## Lu6Os6Ga16Si (Fm-3m), temperature: 1200
PET-MAD, by classical dynamics results
mean linear thermal expansion from 300 K to 1200 K in dynamics under a universal potential: 13.1 10⁻⁶/K